Within r²SCAN, Sc2AuAg3 (space group P4mm) is found to have a DOS within ~0.2 eV of EF of 0.367 states/eV per atom.